{"formula": "K2Pd2Sn", "sg": "R-3m", "xc": "r2SCAN+rVV10", "heat of formation [eV atom⁻¹]": -0.30}
{"formula": "NiPdSi2", "sg": "P21/m", "case": "Mg in an interstitial position", "xc": "r2SCAN", "Δμ_tot of the cell upon incorporation of a single Mg atom [μB]": 0.00}
{"formula": "HfW2O8", "sg": "P213", "xc": "r2SCAN+rVV10, averaged at 300 K", "⟨mh*⟩ [m0]": 6.95}
{"formula": "Ti2V2Ru", "sg": "I4/mmm", "xc": "r2SCAN", "calculated Eg [eV]": 0.00}
{"formula": "ordered K0.5Na0.5Cl", "sg": "R-3m", "xc": "r2SCAN", "cell volume per atom [A^3/atom]": 26.3}
{"formula": "Na7LiSr8Mn8H48", "sg": "Cm", "xc": "r2SCAN", "compression modulus [GPa]": 37}
{"formula": "(0001) InZr3N2 surface", "sg": "P63/mmc", "xc": "r2SCAN", "remark": "on the Zr side of (0001), with the saddle 0.84 eV below the gas", "ΔE‡_diss from NH3(g) (r²SCAN) [eV]": 0.00}
{"formula": "perovskite KZnF3", "sg": "Pm-3m", "xc": "r2SCAN", "calculated Eg [eV]": 4.63}
{"formula": "(100) NbGaGe surface", "sg": "Fdd2", "xc": "r2SCAN", "remark": "on (100), next to Nb", "dissociation barrier of adsorbed H2 (r2SCAN) [eV]": 0.28, "r2SCAN TS energy for H2 dissociation relative to the gas-phase molecule and clean surface [eV]": -0.14}
{"formula": "Cu6InGe", "sg": "Pmm2", "xc": "PBEsol", "mass per unit volume [g cm⁻³]": 9.14, "E_hull (compound itself excluded from the hull) [meV/atom]": 20, "N(EF) [per eV per atom]": 0.30}
{"formula": "(11-2) Ag2ZnSnSe3S surface", "sg": "Cm", "xc": "HSE06, as a correction to r2SCAN+rVV10", "remark": "a learned potential puts a cut that couldn't be used 0.09 J/m² lower", "HSE06 ionization potential [eV]": 5.71, "electron affinity χ of the lowest-energy surface calculated with HSE06 [eV]": 4.84}
{"formula": "(01-12) CaGe(BO3)2 surface", "sg": "R-3", "xc": "r2SCAN", "specific surface energy [J/m2]": 1.06}
{"formula": "NiTeO4", "sg": "P21/c", "case": "neutral O vacancy, O-rich", "xc": "r2SCAN", "energy of formation [eV]": 1.80}
{"formula": "PtBe7Sn8As16", "sg": "I-4", "xc": "r2SCANh", "mass per unit volume [g cm⁻³]": 5.57, "E_hull (compound itself excluded from the hull) [meV/atom]": 67}
{"formula": "Sc4InN3", "sg": "P63/mmc", "xc": "r2SCAN+rVV10", "heat of formation [eV atom⁻¹]": -1.84}
{"formula": "Bi2MgO6", "sg": "P42/mnm", "xc": "r2SCAN", "G [GPa]": 70, "Young's modulus E [GPa]": 181}
{"formula": "Pm3Ag2", "sg": "P4/mmm", "xc": "r2SCAN", "remark": "4f moments left out", "net magnetization [Bohr magnetons per atom]": 0.00}
{"formula": "In2S3", "sg": "R-3c", "observed": "In2S3 (β, I41/amd): electronic permittivity = 6.5 (300 K, n-type)", "xc": "r2SCAN", "electronic dielectric permittivity εel (r2SCAN meta-GGA)": 7.88}
{"formula": "Mn4FeC2", "sg": "C2", "xc": "r2SCAN", "compression modulus [GPa]": 130}
{"formula": "(0001) MgSb2Te4 surface", "sg": "R-3m", "xc": "r2SCAN+rVV10", "specific surface energy [J/m2]": 0.16}
{"formula": "MgSeO4", "sg": "Pnma", "xc": "r2SCAN", "elongation of the equilibrium morphology": 1.375, "flatness of the equilibrium crystal shape": 1.26, "dominant facet family's share of the equilibrium crystal shape (ECS) area [%]": 37, "area-weighted mean surface energy from the Wulff construction [J/m2]": 0.63, "E_f of a 5 nm nanoparticle [eV atom⁻¹]": -1.505, "sphericity (Wulff construction)": 0.90}
{"formula": "corundum-type In2O3", "sg": "R-3c", "xc": "an optimally tuned hybrid (PBE-based)", "optimally tuned αSR [%]": 22.4, "WF spread Ω for the orbital used to tune the hybrid [Å²]": 1.37}
{"formula": "θ-TaN", "observed": "TaN (hexagonal, P-62m): cohesive energy = 7.8 eV per atom (atomization enthalpy at 298 K, thermochemical cycle); TaN (phase not stated): density = 14.4 g/cm³", "xc": "r2SCAN", "mass per unit volume [g cm⁻³]": 15.03, "E_hull (compound itself excluded from the hull) [meV/atom]": 20, "atomisation energy per atom [eV atom⁻¹]": 7.67}
{"formula": "Mn3Ga2O8", "sg": "C2/m", "xc": "r2SCAN+U", "mass per unit volume [g cm⁻³]": 5.08, "E_hull (compound itself excluded from the hull) [meV/atom]": 12}
{"formula": "KFeCl4", "sg": "Pnna", "xc": "r2SCAN+U+rVV10", "G [GPa]": 6, "Young's modulus E [GPa]": 17}
{"formula": "Ba2YGaTe5", "sg": "Cmc21", "xc": "an optimally tuned hybrid (PBE-based)", "optimally tuned αSR [%]": 41.5, "WF spread Ω for the orbital used to tune the hybrid [Å²]": 3.54}
{"formula": "(001) ordered W0.4Mo0.6 surface", "sg": "I4/mmm", "xc": "RPA, on RPBE's structures", "E_ads^RPA(CO) [eV]": -2.82}
{"formula": "TiMoS3", "sg": "P21/m", "xc": "r2SCAN", "cell volume per atom [A^3/atom]": 17.0}
{"formula": "(010) Zr5Co4Ni surface", "sg": "Cmcm", "xc": "r2SCAN", "r2SCAN molecular adsorption energy of H2O [eV]": -0.89}
{"formula": "Be8SnSi7As4P12", "sg": "P1", "xc": "HSE06", "calculated Eg [eV]": 1.60}
{"formula": "Ba3Ge5", "sg": "Cmcm", "case": "compare: mixture", "xc": "BEEF-vdW", "formation energy calculated with the BEEF-vdW functional [eV atom⁻¹]": -0.578, "BEEF-vdW ensemble standard deviation of the formation energy [eV atom⁻¹]": 0.072, "uncertainty in the energy above the competing-phase mixture [meV/atom]": 26, "fraction of the ensemble in which it is lower in energy than the mixture of competing phases [%]": 39}
{"formula": "IrSbSe4", "sg": "P21/m", "xc": "r2SCAN+rVV10", "heat of formation [eV atom⁻¹]": -0.18}